[HSE06] N on O's site near the interface of amorphous Al2O3 on amorphous In3GaZn2O8, 2.4 Å into the amorphous In3GaZn2O8 from interface 1, at a site bonded to 2 Ga + 1 Zn (remark: one site in one model; the glass itself may hold the carrier; includes a wider rearrangement of the stack; not converged with the cell's size; its depth differs with its charge; this method missed its lab check): defect level (+5/0) above E_V of a-In3GaZn2O8 = 1.87 eV, separation between the amorphous In3GaZn2O8 conduction-band edge and the +5/0 trap level, E_C − E_t = 0.39 eV, defect level (+5/0) above E_V of a-Al2O3 = 1.72 eV, separation between the amorphous Al2O3 conduction-band edge and the +5/0 trap level, E_C − E_t = 3.72 eV